MgRhZn (I4mm) by HSE06 → average DOS within approximately ±0.2 eV of the Fermi level 0.208 states/eV per atom, Fermi velocity averaged over the Fermi surface 9.517 10⁵ m/s
TiGaB (P-6m2), -1% biaxial strain in the (0001) plane by LDA → average DOS within approximately ±0.2 eV of the Fermi level 0.154 states/eV per atom, Fermi velocity averaged over the Fermi surface 2.995 10⁵ m/s, E_strained − E_unstrained 3.459 meV per atom, ⟨σ∥⟩ (tension positive) -4.979 GPa
HfRu2B2 (I4/mmm) by LDA → average DOS within approximately ±0.2 eV of the Fermi level 0.577 states/eV per atom
D022 Ni3Ta, biaxially strained by +2.4% in the (100) plane, cell otherwise fixed by HSE06 → average DOS within approximately ±0.2 eV of the Fermi level 0.268 states/eV per atom, Fermi velocity averaged over the Fermi surface 6.206 10⁵ m/s, E_strained − E_unstrained 21.25 meV per atom, ⟨σ∥⟩ (tension positive) 11.16 GPa
ordered LaAs0.5Sb0.5 (P4/mmm) by PBEsol → average DOS within approximately ±0.2 eV of the Fermi level 0.119 states/eV per atom, G_VRH 35.89 GPa, isotropic Young's modulus in the Voigt–Reuss–Hill (VRH) scheme 90.48 GPa, single-crystal elastic constant C11 108.4 GPa, single-crystal elastic constant C12 62.70 GPa, single-crystal elastic constant C13 17.44 GPa
BaPdSnZn2 (Imm2), P = 2 GPa by r²SCAN+SOC → average DOS within approximately ±0.2 eV of the Fermi level 0.354 states/eV per atom
Al2Ga2N3P (R3m) by HSE06 → average DOS within approximately ±0.2 eV of the Fermi level 0.064 states/eV per atom
diamond cubic Sn, +1% biaxial strain parallel to (110) by LDA → average DOS within approximately ±0.2 eV of the Fermi level 0.063 states/eV per atom, E_strained − E_unstrained 1.734 meV per atom, ⟨σ∥⟩ (tension positive) 0.809 GPa
LaNiSi2 (R3m), lattice fixed to that of SrNiSi2 by r²SCAN → average DOS within approximately ±0.2 eV of the Fermi level 0.475 states/eV per atom, Fermi velocity averaged over the Fermi surface 4.143 10⁵ m/s, isotropically averaged Drude plasma energy 3.632 eV, in-plane Drude plasma frequency 3.846 eV, unscreened plasma frequency along c 3.161 eV, ρ × λ (directional average) 18.36 10⁻¹⁶ Ω m²
Y2CrN (R-3m), +3% biaxial strain in the (0001) plane, other dimensions held by MS-B86bl → average DOS within approximately ±0.2 eV of the Fermi level 0.520 states/eV per atom, Fermi velocity averaged over the Fermi surface 2.994 10⁵ m/s, spin polarization near the Fermi level 9.92 %, maximum local spin moment 3.987 μ_B, E_strained − E_unstrained 19.68 meV per atom, ⟨σ∥⟩ (tension positive) 4.961 GPa
AgGaMg6 (I4/mmm) by OFR2 → average DOS within approximately ±0.2 eV of the Fermi level 0.338 states/eV per atom
Mg6ZnAl (Amm2) by LDA → average DOS within approximately ±0.2 eV of the Fermi level 0.362 states/eV per atom